F/NH-terminated amorphous Si3N4 (4.3 F nm⁻², 4.3 NH nm⁻²), full inhibitor layer of butanethiol (bound by BuSH → C4H9S* + H*, opening a bond of the surface), 1.16 nm² cell, 1.7 molecules per nm² by ωB97M-V//r2SCAN+rVV10 (remark: r2SCAN+rVV10 missed its lab check on layers' densities and losses; one patch of a glass that a learned potential made; sensitive to the site; the slab has a lower form; this layer may not form) → mean reaction energy, ΔE_rxn, per molecule -1.39 eV, ΔE_r of re-attaching the weakest-held molecule -1.12 eV